DFT results

monoclinic MoO<sub>6</sub>W (Pm), 2D sheet, 2 monolayers / rVV10 / calculated min. direct gap: 1.743 eV
β-Si<sub>2</sub>W, neutral fluorine interstitial, supercell of 27 atoms / r2SCAN+D3(BJ)-ATM+SOC / calculated HOMO-LUMO energy gap ΔE<sub>HL</sub>: 0.000 eV
trigonal C<sub>5</sub>GeSi<sub>6</sub> (P31m), neutral germanium-on-carbon antisite (site 1 of 2), supercell of 36 atoms / HSE06@PBE / calculated largest eigenvalue gap in the neighborhood of the Fermi level: 1.396 eV / calculated HOMO-LUMO energy gap ΔE<sub>HL</sub>: 1.396 eV
monoclinic Ag<sub>4</sub>SeTe(010) slab (Pc), thickness t = 8.7 Å / SCAN / electron affinity (EA): 4.27 eV
AlIr, (110) thin film, around 11 angstroms thick, outermost aluminum swapped out for gallium / rev-vdW-DF2 / work function Φ: 5.21 eV
rhombohedral LiS<sub>2</sub>Sc(11-20) slab (R-3m), thickness t = 7.4 Å / PBE / E<sub>vac</sub> − E<sub>VBM</sub>: 5.50 eV
MgMn3Te4 (P-4m2), neutral Mn vacancy (site 1 of 2), 32-atom cell, from the pure elements / PET-OMat-S (machine-learned potential) (remark: doubtful) / E<sub>form</sub>: 0.75 eV
hexagonal Hf<sub>5</sub>Zr (P-6m2), tungsten substitutional on hafnium (site 2 of 3), 1 of 20 replaced / PBE / density of states within about 0.4 eV of the Fermi energy: 0.961 states/eV per atom
tetragonal AlN<sub>2</sub>Sc(110) slab (P4/mmm), thickness t = 10.7 Å / HSE06 / calculated min. direct gap: 2.490 eV
α-cristobalite-like CO2 (P41212), (100) surface, 4.1 Å film / HSE06@PBE / electron affinity (EA): 2.60 eV
monoclinic MgO<sub>3</sub>Si(100) slab (C2/m), thickness t = 5.2 Å / rigid-ion Morse (force field) / surface energy per unit area: 1.17 J/m²
Bi<sub>2</sub>CaMg<sub>2</sub>, (11-20) thin film, around 10 angstroms thick, outermost bismuth swapped out for arsenic / PBE / electron affinity (EA): 3.24 eV
trigonal AlAsInP (P3m1) / LAK / calculated electronic band gap: 1.55 eV
rhombohedral Br<sub>6</sub>NiSn (R3), 2D sheet, 2 monolayers / PW91 / E<sub>vac</sub> − E<sub>VBM</sub>: 6.47 eV
monoclinic CdMgO<sub>3</sub>Zn (P2<sub>1</sub>/m) / SevenNet-l3i5+D3(BJ) (machine-learned potential) / atomic volume: 10.8 Å³/atom
1T-CrTe<sub>2</sub>, 2D sheet, 1 ML / PW91 / net magnetization: 0.80 μ_B/atom
rock-salt CSi (Fm-3m) / r2SCAN / lattice parameter a: 4.029 Å
CdI2-type CoO<sub>2</sub>, 2D sheet, 2 monolayers / r2SCAN+D3(BJ) / calculated electronic band gap: 0.00 eV
monoclinic Al<sub>2</sub>C<sub>2</sub>Ca (P2/m) / r2SCAN+D3(BJ) / density of states within about 0.2 eV of the Fermi energy: 0.262 states/eV per atom
SrTe, (110) thin film, around 9 angstroms thick, outermost strontium swapped out for lead / LDA / calculated min. direct gap: 0.979 eV
orthorhombic Al<sub>5</sub>AsP<sub>4</sub> (Imm2) / PBEsol / harmonic mean of the directional hole effective masses: 0.437 m_0
MnCoB2 (I-4m2) / PBEsol / lattice parameter a: 2.918 Å / lattice parameter c: 14.65 Å
tetragonal F<sub>4</sub>Sn (I4/mmm), 2D sheet, 2 monolayers / LDA / calculated min. direct gap: 3.861 eV
monoclinic GeO<sub>4</sub>Si(001) slab (P2<sub>1</sub>), thickness t = 7.0 Å / PBEsol / calculated electronic band gap: 2.94 eV
orthorhombic Al<sub>3</sub>N<sub>2</sub>P(110) slab (Cmc2<sub>1</sub>), thickness t = 5.0 Å / LDA (remark: doubtful: it includes the strain energy of another functional's geometry) / surface energy per unit area: 1.46 J/m²
monoclinic Cu<sub>6</sub>Ni(100) slab (C2/m), thickness t = 12.6 Å / PBE / surface energy per unit area: 1.52 J/m²
monoclinic Bi<sub>3</sub>SbTe<sub>6</sub> (Cm), neutral bismuth vacancy (site 1 of 3), 30-site supercell, all Δμ = 0 relative to the elemental phases / PET-MAD-S 1.6+D3(BJ) (machine-learned potential) / E<sub>form</sub>: 2.35 eV
orthorhombic AlCo<sub>8</sub>NbTi<sub>2</sub> (Pmm2), neutral niobium-on-titanium antisite (next to 12 Co, 2 Nb and 2 Ti), supercell of 24 atoms / PBEsol / avg. 1NN radial relaxation around the defect (+ outward, − inward): 0.009 Å / max. displacement of host atoms: 0.022 Å
hexagonal HgLiNa (P-6m2), silver substitutional on lithium, 1 of 12 replaced / PET-OMAD-S (machine-learned potential) / substitutional energy: 0.08 eV
β-Sn (I41/amd), (110) surface, 4.2 Å film / LDA / work function Φ: 4.64 eV [experiment: Sn (I41/amd): work function 4.38 eV (clean surface in vacuum)]
monoclinic F<sub>6</sub>K<sub>2</sub>MgMn(110) slab (C2/m), thickness t = 6.2 Å / PBE / max. atomic spin moment m<sub>s</sub>: 3.940 μ_B
cubic Al<sub>4</sub>N<sub>3</sub>P (P-43m) / PBEsol / lattice parameter a: 4.656 Å